DFT results

YScPd (0 0 1) (space group Pnma, No. 62), d_slab = 4.2 Å by GGA-PBEsol -> DOS within ~0.2 eV of E_F 0.804 states/eV per atom
Cs2WBr6 (1 1 1) (space group Fm-3m, No. 225), d_slab = 12.2 Å by mBEEF -> DOS within ~0.2 eV of E_F 1.532 states/eV per atom